Within B3LYP-D4/C-PCM, the intermediate in the aqueous cleavage of the Ge-O bond of Ge(OH)3-OSiH3 (a cluster model of SiGe's oxide) by F⁻ (6 further explicit waters, etchant at 1 mol/L, associative path; at this point: adduct) is found to have an interatomic distance r(Ge-O) for the bond to the departing group of 1.888 Å, a Ge–F distance to the incoming group of 1.867 Å and an angle between the newly bound group and the leaving group at the reaction center of 177 deg.
Within r2SCAN+rVV10, the ligand transfer O* + SiF4 → O-SiF3* + F*, which hands F to a top Si atom (originally bonded to 4 O) on amorphous SiO2 with 1.4 free OH per nm² (1.45 nm² cell) (remark: not checked against measurements; one patch of a glass that a learned potential made; the site is in a strained three-membered ring; the surface is metastable, as it has a lower form) is found to have an E_a from the adsorbed state of 0.94 eV, a transition state energy with respect to the separated reactants of 0.41 eV, an activation barrier in the reverse direction of 2.35 eV and an effective activation energy E_a,eff (largest uphill climb from any state to a later one) of 0.94 eV.
The N primary knock-on atom (PKA) in BN (space group F-43m, no. 216) (one 29.7 eV recoil event along [1 0.08 0.09] in a 184-atom cell at 0 K, 4-fold coordinated by B, launched 55° from the vector to a bonded neighbour, initial line of flight passing 0.5 Å from the N atom 3.6 Å ahead) was studied in r2SCAN molecular dynamics, where its recoil atom displacement after 25.77 fs equals 2.35 Å, its recoil atom displacement after 39.66 fs equals 2.63 Å, its recoil atom displacement after 57.88 fs equals 2.89 Å, its recoil atom displacement after 88.25 fs equals 3.01 Å and its recoil atom displacement after 129.63 fs equals 3.06 Å.
Sc on Ga's site in GaAl3P4 (space group P-43m) (an ordered alloy, in the growth that favours it most, with chemical potentials relative to the elements of -3.39 eV for Sc and -1.05 eV for Ga) was studied in r2SCAN with HSE06 band edges (remark: the defect may not keep this charge in a larger cell; not checked against measurements), where its charge-state -1 formation energy (E_F at the VB maximum) equals 4.37 eV.
SiF2I2(ads) → SiF2I(ads) + I(ads) on Si-terminated Mo5Si3(110) was studied in r2SCAN+rVV10//rev-vdW-DF2 (remark: not checked against measurements), where its reaction energy at infinite separation of the adsorbed species equals -1.92 eV.
the reaction Ni(C2H5)Cl* → Ni(C2H4)Cl* + H* on Ni(111) was studied in harmonic transition-state theory on r2SCAN+rVV10//rev-vdW-DF2 (remark: the same calculation in rev-vdW-DF2 missed its lab check on barriers), where its log10 of the forward rate coefficient in s⁻¹ at 200 °C equals 6.1, its log10 of the forward rate coefficient in s⁻¹ at 300 °C equals 7.1, its log10 of the forward rate coefficient in s⁻¹ at 400 °C equals 7.9 and its log10 of the reverse rate constant in s⁻¹ at 300 °C, per site at unit coverages equals 3.4.
Within LDA on r2SCAN+rVV10 geometries, a ferroelectric Pca2_1 HfO2(001) film sandwiched between Ti(0001) electrodes under short-circuit conditions (thickness 8 cation layers, hcp-Ti strained to the film's in-plane lattice, single domain, abrupt interfaces, cubic fluorite as the polarization reference) (remark: the same calculation in r2SCAN+rVV10 missed its lab check; includes any change in the interface's bonding) is found to have a change in electron barrier height on polarisation reversal (pointing away from the electrode minus towards it) of 0.18 eV.
Br trapped at a vacancy of V in VSi2 (space group P6222) (Br next to 4 V and 8 Si, one Si atom moved from its own site to a site of V) was studied in r²SCAN (remark: rough, from a coarse k-mesh), where its Ω_rel equals 12.4 Å^3.
The etch step (*N)2(*NH)Zr(NH2) + HF(g) + H2O(g) → (*N)2(*NH)ZrF + H2O(g) + NH3(g) (HF replacing NH2, with H2O as the proton's relay; Zr in place of the reacting Si atom; the site also has a dative bond to *NH) on NH2/NH-terminated β-Si3N4(0001) (6.0 NH2/nm², 6.0 NH/nm²) (periodic slab with a lateral area of 1.50 nm²) was studied in RPBE//r2SCAN+rVV10 (remark: not checked against measurements; a proton is already shared or passed in the adsorbed state), where its co-adsorption energy of the two reactant molecules (negative if bound) equals -0.78 eV.
Within r2SCAN+rVV10, the etch step (*Ge)(*Si)Si(OH)2 + H2O(g) + H2O(g) → (*Ge)Si(OH)3 + *SiH + H2O(g) (H2O breaking the Si-Si back bond, with a second H2O as the proton's relay; once the site has reacted with 1 H2O) on (2×1) Si0.5Ge0.5(100) with one hydrogen atom chemisorbed on each atom of the surface dimers (at the Si that loses its 2.36 Å bond, starting from O at 1.64 and 1.65 Å, Si at 2.36 Å and Ge at 2.41 Å, 1.22 nm² surface cell) (remark: one random arrangement of the alloy; other bonds change too) is found to have a ΔZPE of reaction (isolated reactants to isolated products) of 0.01 eV.
Within RPBE//rev-vdW-DF2, the elementary step Al(C2H5)2Cl* → Al(C2H5)Cl* + C2H5* over Al/Cu-terminated η2-CuAl(001) with lattice axes ordered b < c < a (remark: this method puts whole depositions too far uphill) is found to have a reaction energy at infinite separation of the adsorbed species of -0.26 eV.
An H atom (neighbours In at 1.76 Å (which has 4 O); nearest O at 2.65 and 2.79 Å) at an O vacancy holding one H (charge +1; as H on metal; the missing O was bonded to 2 In and 1 Zn; nearest metals In at 2.1 Å, Zn at 2.5 Å, Zn at 2.6 Å, In at 2.7 Å and Zn at 3.2 Å) in amorphous 2:1:2 indium-gallium-zinc oxide was studied in LAK on r2SCAN geometries (remark: such values missed their lab check, which had only other elements; a learned potential made the glass), where its electric quadrupole coupling constant C_Q of the ²H nucleus equals 0.055 MHz and its EFG asymmetry parameter η equals 0.13.